Calculated properties

With HSEsol, we obtain for InAlS₂(100) surface (space group C2, #5) (20.0 Å thick layer) a calculated band gap of 1.60 eV.
Calculations on In₅P₃Sb₂(100) surface (space group C2, #5) (14.5 Å thick layer) with HISS+SOC yield a calculated band gap of 1.59 eV.
With mBEEF, we obtain for TiNb₂B₂(100) surface (space group P4/mbm, #127) (12.2 Å thick layer) a calculated band gap of 0.00 eV.
With DFT (LDA), we obtain for Sr₂AgCuO₄ (space group P4/mmm, #123) a calculated band gap of 0.00 eV.
Calculations on BaNiSn₂(112̄0) surface (space group R3̄m, #166) (6.5 Å thick layer) with DFT-PBEsol yield a calculated band gap of 0.00 eV.
With DFT-r2SCAN, we obtain for Mg2Ir2LiZn3 (space group C222) a calculated band gap of 0.00 eV.
Calculations on WCuAl (space group P3₁12, #151) with DFT-HSE06 yield a calculated band gap of 0.00 eV.
Calculations on a slab model of the (100) surface of copper niobate (~11 Å thick, indexed on the ordered crystal's axes, outermost O replaced by Se) with DFT-HSE06 yield a calculated band gap of 0.00 eV.
With OFR2, we obtain for Mn₂CoNi₃Au₂N (space group Fmm2, #42) a calculated band gap of 0.00 eV.
With DFT-HSE06, we obtain for W6Mo3Cr3C7N5 (space group P1) a calculated band gap of 0.00 eV.
Calculations on the (100) surface of Be3ZnO4 (space group I-42m) (4.0 Å film) with HISS (remark: doubtful: the cells may differ in a second way, such as a distortion that only some of them made, so their differences needn't come from the stated change) yield a calculated band gap of 2.84 eV.
Calculations on L12 VRh₃(111) surface (4.3 Å thick layer) with DFT (LDA) yield a calculated band gap of 0.00 eV.